Calculated properties

We ran DFT (PBEsol) on H diffusion along the Σ5 (001) twist grain boundary in bcc Mo (remark: the same calculation in r2SCAN missed its lab check) and found that its energy of the substitutional H above the most stable state of H there is 1.58 eV and its energy of the interstitial H above the most stable state of H there is 0.00 eV.